DFT results

| Formula | Space group | Case | Functional | Calculated maximum bandgap in the neighbourhood of the Fermi energy [eV] | Calculated gap between the highest occupied and lowest unoccupied levels [eV] | expt. |
|---|---|---|---|---|---|---|
| hexagonal WO3 | P63/mcm, no. 193 | - | DD-r2SCANH | 2.943 | 2.943 | WO3 (monoclinic): band gap 2.6 eV (approximate value) |
| RhKSe2 | R-3m, no. 166 | Ba at the K position, 25% Ba substitution | PBEsol | 0.606 | 0.000 | - |
| CaLa2O4 | Fd-3m | - | MS-B86bl | 4.197 | 4.197 | - |
| RaBiO2I | Cmcm | - | SOGGA | 2.772 | 2.772 | - |